trigonal Ca2GeO4 (dicalcium germanate) [P-3m1] by HSE06 → calculated minimum direct band gap 5.18 eV
tetragonal ZnCd2Te2Se [I-4m2] by r2SCAN+rVV10 → ρ_calc 5.70 g/cm3, energy above the convex hull of competing phases 41 meV/atom, E_coh 2.59 eV atom⁻¹
BaCuV2O7 [Pnma] by r2SCAN+U → shear elastic modulus 34 GPa, Young's modulus E 91 GPa
cubic Be2Co [Fd-3m] by r2SCAN → average volume per atom 8.3 A^3/atom
monoclinic PtZnNa2O4 [P2/c], temperature: 300 by r2SCAN → c-axis κ_lat at 300 K from first-principles Boltzmann transport (r²SCAN) 9.55 W/(m·K)
cubic TaNaN2 [Fd-3m] by r2SCAN+rVV10 → average volume per atom 11.3 A^3/atom
monoclinic NbTlO4 [C2/c], temperature: 300 by r2SCAN → c-axis κ_lat at 300 K from first-principles Boltzmann transport (r²SCAN) 2.97 W/(m·K)
AsClF2 [Ama2] by HSEsol (remark: without LO-TO splitting) → ω_max(Γ) 689 cm-1